DFT results

optB88-vdW gives tetragonal PtTe (space group P4$_{2}$/mmc) a density of states within about 0.2 eV of the Fermi energy of 0.144 states/eV per atom.